crystal; symmetry; system; theory; remark; result
Mg4IrRhSn2; P-6m2; -; DFT-HSE06; -; density of states N(E) averaged over approximately EF ± 0.4 eV 0.329 states/eV per atom
cubic perovskite BaMoO3; -; selenium substitutional on molybdenum, 1 of 8 replaced; DFT-PBEsol; -; density of states N(E) averaged over approximately EF ± 0.4 eV 0.349 states/eV per atom
Cu11In9; P2/m; zinc substitutional on indium (site 1 of 5), 1 of 18 replaced; BLYP; -; density of states N(E) averaged over approximately EF ± 0.4 eV 0.259 states/eV per atom
Zr4PdAg; P4/mmm; neutral antisite palladium on the zirconium sublattice (13-fold site), 24-atom supercell; r2SCAN+D3(BJ); -; density of states N(E) averaged over approximately EF ± 0.4 eV 0.748 states/eV per atom
La3Al2Ge4; C2/m; -; DFT-r2SCAN; -; density of states N(E) averaged over approximately EF ± 0.4 eV 0.468 states/eV per atom
rock-salt indium(III) phosphide; Fm-3m; tungsten substitutional on indium, 25% W doping; WC; -; density of states N(E) averaged over approximately EF ± 0.4 eV 0.587 states/eV per atom
Pt2SSe2Te; Cm; Sb substituting for Te (site 2 of 2), 16.7% Sb; r2SCAN+rVV10; -; density of states N(E) averaged over approximately EF ± 0.4 eV 0.188 states/eV per atom
HfAuZn4; P6/mmm; neutral antisite zinc on the hafnium sublattice, 36-atom supercell; HSEsol; -; density of states N(E) averaged over approximately EF ± 0.4 eV 0.270 states/eV per atom
Sc4IrCu2In; C2/m; -; DFT-r2SCAN; -; density of states N(E) averaged over approximately EF ± 0.4 eV 0.587 states/eV per atom
CaMgAl4; F-43m; Sr substituting for Ca, 1 in 8; DFT-HSE06; doubtful; density of states N(E) averaged over approximately EF ± 0.4 eV 0.454 states/eV per atom
Au10Zn2Bi; P-1; gallium substitutional on zinc (site 1 of 2), 1 of 4 replaced; DFT-HSE06; -; density of states N(E) averaged over approximately EF ± 0.4 eV 0.271 states/eV per atom
LaPtAs; P6_3/mmc; germanium substitutional on arsenic, 1 of 12 replaced; HISS; -; density of states N(E) averaged over approximately EF ± 0.4 eV 0.144 states/eV per atom
FeNi14Si; P4/mmm; neutral nickel vacancy defect (site 1 of 5), 32-atom supercell; DFT-PBEsol; -; "density of states N(E) averaged over approximately EF ± 0.4 eV 1.239 states/eV per atom; DOS spin polarization near EF -43.05 %; total magnetization of the cell 17.7 Bohr magnetons; maximum local spin moment 2.680 Bohr magnetons"
CaSc4Se5; C2/m; neutral antisite calcium on the scandium sublattice (site 1 of 2), 30-atom supercell; DFT-PBEsol; -; density of states N(E) averaged over approximately EF ± 0.4 eV 0.465 states/eV per atom
CaLa2Ag6; P6/mmm; neutral silver vacancy defect, 27-atom supercell; DFT-PBEsol; -; density of states N(E) averaged over approximately EF ± 0.4 eV 0.718 states/eV per atom
V2CrMn; P4/mmm; -; DFT-HSE06; -; density of states N(E) averaged over approximately EF ± 0.4 eV 0.481 states/eV per atom
MoCu; P4/mmm; tungsten substitutional on molybdenum, 1 of 16 replaced; HSE12s; -; density of states N(E) averaged over approximately EF ± 0.4 eV 0.541 states/eV per atom
V11Ru; C2/m; Mn substituting for V (site 1 of 5), 1 in 22; DFT-PBEsol; -; density of states N(E) averaged over approximately EF ± 0.4 eV 1.219 states/eV per atom
LaB2C; R-3m; neutral antisite carbon on the boron sublattice, 48-atom supercell; r2SCAN+SOC; -; density of states N(E) averaged over approximately EF ± 0.4 eV 0.267 states/eV per atom
Sr6Sn2O; P-3m1; -; DFT-PBEsol; doubtful: the average over energy may be far from the value at the Fermi level itself, and can even change the other way; density of states N(E) averaged over approximately EF ± 0.4 eV 0.338 states/eV per atom
ordered ScP0.5As0.5; P6_3/mmc; neutral scandium vacancy defect, 32-atom supercell; BEEF-vdW; -; density of states N(E) averaged over approximately EF ± 0.4 eV 0.306 states/eV per atom
Au7Sb3; P-1; neutral antimony vacancy defect (8-fold site), 30-atom supercell; DFT-HSE06; -; density of states N(E) averaged over approximately EF ± 0.4 eV 0.314 states/eV per atom
TiPd4; I4/m; neutral titanium vacancy defect, 30-atom supercell; BEEF-vdW; -; density of states N(E) averaged over approximately EF ± 0.4 eV 0.836 states/eV per atom
Ta4Nb4Co; I4/mmm; -; DFT-HSE06; -; "density of states N(E) averaged over approximately EF ± 0.4 eV 0.759 states/eV per atom; alloy formation enthalpy from the I4/mmm parent compounds Ta8Co and Nb8Co 28.31 meV/atom"